Simulation summary

VPt2S2Se4 (P-3m1) (spins alternating (0001) planes) was studied in r2SCAN+D3(BJ), where its density of states within about 0.4 eV of the Fermi level equals 0.428 states/eV per atom, its largest spin moment on one atom equals 1.619 μB and its energy relative to the ferromagnetic start equals -1.05 meV per V atom.